Calculated properties

## CdGeO2 (space group P4mm), at 1 GPa
r²SCAN+rVV10 results
harmonic average of the effective mass of holes over crystal directions: 0.911 m_e

## rhombohedral Pb₂SnHfO₆ (space group #160), -3% strain applied along the [112̄0] axis
DFT (PBEsol) results
remark: doubtful
harmonic average of the effective mass of holes over crystal directions: 0.947 m_e

## monoclinic Cd₃Ga₂SnO₈ (space group #8), (001)-plane biaxial strain: +2.4%
r²SCAN+rVV10 results
remark: doubtful
harmonic average of the effective mass of holes over crystal directions: 1.665 m_e

## monoclinic MgCd₂MnS₄ (space group #6)
DFT (PBE) results
harmonic average of the effective mass of holes over crystal directions: 0.531 m_e
largest single-site spin moment (m_max): 4.192 Bohr magnetons

## orthorhombic Si₂GeO₆ (space group #21), (001)-plane biaxial strain: -2.4%
DFT (PBE) results
remark: doubtful
harmonic average of the effective mass of holes over crystal directions: 2.432 m_e
energy relative to the unstrained structure: 6.629 meV atom⁻¹

## rhombohedral GaBPAs (space group #160)
SCAN results
harmonic average of the effective mass of holes over crystal directions: 0.221 m_e

## pyrochlore Y₂Ge₂O₇, +1.2% strain applied along the [111] axis
DFT (r2SCAN) results
remark: doubtful
harmonic average of the effective mass of holes over crystal directions: 1.606 m_e

## Ba2ScNbO6 (space group Pmm2)
WC results
remark: doubtful
harmonic average of the effective mass of holes over crystal directions: 1.605 m_e

## triclinic CuMnO₂ (space group #2), external pressure of 4.5 GPa
DFT (PBE) results
remark: doubtful
harmonic average of the effective mass of holes over crystal directions: 3.631 m_e

## trigonal Cd₃Sn₃SSe₅ (space group #156)
revPBE results
harmonic average of the effective mass of holes over crystal directions: 0.903 m_e

## Sc3InAlN5 (space group I4mm), +3% biaxial strain in the (110) plane, other dimensions held
DFT (PBEsol) results
harmonic average of the effective mass of holes over crystal directions: 0.336 m_e
energy relative to the unstrained structure: 26.12 meV atom⁻¹
mean in-plane normal stress in the tension-positive convention: 11.80 GPa

## B3PAsSb (space group P3m1)
DFT (PBE) results
harmonic average of the effective mass of holes over crystal directions: 0.255 m_e